Simulation summary

With MACE-MPA-0 (machine-learned potential), we obtain for CuAg2O3 in C2/c a lowest zone-center optical phonon frequency (negative if imaginary) of 68.14 1/cm.
Calculations on D022 Al3Mo with PET-MAD-S 1.6 (machine-learned potential) yield a lowest zone-center optical phonon frequency (negative if imaginary) of 195.4 1/cm.
With GGA-PBEsol, we obtain for an isolated sheet of carbon (+1.2% uniaxial strain in its plane, at right angles to a shortest lattice vector) a lowest zone-center optical phonon frequency (negative if imaginary) of 875.5 1/cm.
With GFN1-xTB (tight binding), we obtain for hcp ruthenium in P63/mmc (+2.25% biaxial strain in the (0001) plane, other dimensions held) a lowest zone-center optical phonon frequency (negative if imaginary) of 146.1 1/cm.